| Crystal | System | Method | Remark | Average effective coordination number of La | Average bond length d_avg at the La site [angstrom] | Average net Bader charge per La atom [e] | Smallest La-to-H distance r_min [angstrom] | avg. bond-vector change (far from dopants) [angstrom] |
|---|---|---|---|---|---|---|---|---|
| unsupported 6-cation-layer ZrO2 (-111) slab cleaved from the monoclinic P21/c phase | with 2 H2O taken up on each face, doped with 1 La for Zr and 1 interstitial H per 44 Å² cell, dopants in the second cation layer | r2SCAN+rVV10 | not checked against measurements | 6.8 | 2.357 | 2.16 | 3.24 | 0.01 |